DFT results

Crystal	Space group	Case	Theory	Result
(110)-oriented Mg4GaSn5 surface	P4/mmm	film thickness 7.1 Å	HSE06 hybrid DFT	D(E) averaged from about 0.2 eV below to about 0.2 eV above EF 0.408 states/eV per atom
SrMgAu2Ge2	C2/m	In dopant on an Au site, site fraction 1/8	r2SCAN+rVV10+SOC	D(E) averaged from about 0.4 eV below to about 0.4 eV above EF 0.370 states/eV per atom
(10-10)-oriented Nb2Ni3Si Laves phase surface	-	film thickness 4.2 Å	DFT (PBEsol)	work function Φ 4.21 eV
HfNi2Si2	I4/mmm	Bi dopant on a Ni site, site fraction 1/10	HSE06 hybrid DFT	energy of substitution 5.57 eV